compound; functional; remark; result
Pm-3m HoHg(100) on P63mc InN(10-10); r²SCAN+rVV10 with HSE06 band edges; "this method failed a lab check: a barrier's change between two metals on one substrate; 4f levels left out"; "electron barrier -1.16 eV; hole barrier 1.85 eV"
zinc telluride/InAs1−xPx (x = 0.5625) heterostructure, (110) orientation, at the in-plane lattice constant of GaSb; HSE06 + SOC; this method failed a lab check: barrier for electrons; electron barrier from the first layer into the second -1.440 eV
YAl0.25In0.75O3/KNbO3 on SrTiO3(001); a dielectric-dependent hybrid + SOC; this method failed a lab check: barrier for electrons; electron barrier from the first layer into the second -2.613 eV
P63/mmc chromium aluminum carbide (0001)/I41/amd Zr9S2(101); r²SCAN+rVV10; -; "work of separation 3.92 J/m²; shortest distance across 2.47 Å; contact potential 1.32 eV"